DFT results

compound & symmetry & functional & net magnetic moment μ [μB/atom] \\
\hline
K2Cr2SnO6 & C2/m & r²SCAN+U & 0.00 \\
V4SiTe4S4 & F-43m & r2SCAN & 0.00 \\
AgNpH2Cl8 & P-1 & r²SCAN+rVV10 & 0.00 \\
HfVAl & Imma & r2SCAN & 0.00 \\
Ba2CuTeO6 & P-1 & r2SCAN & 0.00 \\
Na3LiPu2O6 & C2/m & r2SCAN & 0.00 \\
Na2UBr6 & P-31m & r²SCAN+rVV10 & 0.00 \\
Ra2La2Cu2Ti2O11 & P4/mmm & r²SCAN+U & 0.00 \\
NaNiMnSe3 & P2_1/m & r2SCAN & 0.37 \\
CsPuAu2Sb2 & P-3m1 & r²SCAN+rVV10 & 0.00 \\
CsCeSeS & P-6m2 & r²SCAN+rVV10 & 0.25 \\
LiRe2O2F6 & C2 & r2SCAN & 0.00 \\
Ti4MnIn3 & P4/mmm & r2SCAN & 0.00 \\
CoSn(PO4)2 & P2_1/m & r²SCAN+U & 0.00 \\
Li4Y3PaTe8 & R-3m & r²SCAN+rVV10 & 0.00 \\
RbSn2MoF8 & P-1 & r²SCAN+U & 0.00 \\